First-principles data

tetragonal TiNiZn2 [I4/mmm, No. 139] | r2SCAN | abs(C_Q) for Ni 7.37 MHz | max. NQR freq. (Ni) 3.68 MHz